Calculated properties

Task: estimate the r2SCAN+SOC result for a neutral Se vacancy (next to 3 W) in a sheet of NbW2S3Se3 (27-atom cell) (remark: doubtful).
Answer: E_vac − EF 5.61 eV

Q: What does PBEsol give for the (101) tetragonal ZnIn₂ surface (No. 140) (10.5 Å thin film)?
A: The E_vac − EF is 3.99 eV.

Q: What does BLYP give for the (11-20) surface of α-Zr (P63/mmc) (4.8 Å film)?
A: The E_vac − EF is 2.92 eV.
In the lab, Zr (P63/mmc) shows a work function of 4.1 eV (thermionic emission).

Q: What does PBE give for an In-on-Sn substitution in a sheet of SnAsSe₃ (1 in every 6 substituted)?
A: The E_vac − EF is 4.86 eV.